DFT results

| Compound | Space group | Functional | Cell volume per atom [Å³/atom] |
|---|---|---|---|
| cubic ordered Hf$_{0.5}$Zr$_{0.5}$Mo$_{2}$ | F$\bar{4}$3m | HSE06 hybrid DFT | 17.9 |
| tetragonal strontium platinum zinc silicide (SrPtZn$_{2}$Si) | I4mm | DFT (PBEsol) | 18.8 |